## TaRhB2 (Pnma)
r2SCAN results
states at the Fermi level per eV per atom of its element (Ta 5d): 0.65
states at the Fermi level per eV per atom of its element (Rh 4d): 0.75
states at the Fermi level per eV per atom of its element (B 2p): 0.17

## Lu3Pt4 (R-3)
r2SCAN results
states at the Fermi level per eV per atom of its element (Lu 5d): 0.34
states at the Fermi level per eV per atom of its element (Lu 4f): 0.002
states at the Fermi level per eV per atom of its element (Pt 5d): 0.12

## Fe3GaSn2 (P6/mmm)
r2SCAN results
states at the Fermi level per eV per atom of its element (Fe 3d): 0.45
states at the Fermi level per eV per atom of its element (Ga 4s): 0.003
states at the Fermi level per eV per atom of its element (Ga 4p): 0.18
states at the Fermi level per eV per atom of its element (Sn 5s): 0.015
states at the Fermi level per eV per atom of its element (Sn 5p): 0.11

## Ca2Mg12Al7 (P-3)
r2SCAN results
states at the Fermi level per eV per atom of its element (Ca 3d): 0.41
states at the Fermi level per eV per atom of its element (Al 3p): 0.49

## B82-Zr2Al (P63/mmc)
r2SCAN results
states at the Fermi level per eV per atom of its element (Zr 4d): 1.08
states at the Fermi level per eV per atom of its element (Al 3p): 0.20

## WCr4Ir (F-43m)
r2SCAN results
states at the Fermi level per eV per atom of its element (W 5d): 1.07
states at the Fermi level per eV per atom of its element (Cr 3d): 0.96
states at the Fermi level per eV per atom of its element (Ir 5d): 0.62

## SrCu4Au8 (I4/mmm)
r2SCAN results
states at the Fermi level per eV per atom of its element (Sr 4d): 0.25
states at the Fermi level per eV per atom of its element (Cu 3d): 0.097
states at the Fermi level per eV per atom of its element (Au 5d): 0.065

## HfTaSnC (P-3m1)
r2SCAN results
states at the Fermi level per eV per atom of its element (Hf 5d): 0.39
states at the Fermi level per eV per atom of its element (Ta 5d): 0.52
states at the Fermi level per eV per atom of its element (Sn 5s): 0.032
states at the Fermi level per eV per atom of its element (Sn 5p): 0.21
states at the Fermi level per eV per atom of its element (C 2p): 0.072

## ordered Ga0.2Al0.8 (I4/mmm)
r2SCAN results
states at the Fermi level per eV per atom of its element (Ga 4s): 0.13
states at the Fermi level per eV per atom of its element (Ga 4p): 0.26
states at the Fermi level per eV per atom of its element (Al 3p): 0.24

## FeTi6N4 (Cmcm)
r2SCAN results
states at the Fermi level per eV per atom of its element (Fe 3d): 0.73
states at the Fermi level per eV per atom of its element (Ti 3d): 0.57
states at the Fermi level per eV per atom of its element (N 2p): 0.092

## Ca2Ir4AlGe3 (P-4m2)
r2SCAN results
states at the Fermi level per eV per atom of its element (Ca 3d): 0.26
states at the Fermi level per eV per atom of its element (Ir 5d): 0.37
states at the Fermi level per eV per atom of its element (Al 3p): 0.33
states at the Fermi level per eV per atom of its element (Ge 4s): 0.058
states at the Fermi level per eV per atom of its element (Ge 4p): 0.27

## Sr2Pt4Zn5 (Fmmm)
r2SCAN results
states at the Fermi level per eV per atom of its element (Sr 4d): 0.27
states at the Fermi level per eV per atom of its element (Pt 5d): 0.10
states at the Fermi level per eV per atom of its element (Zn 3d): 0.007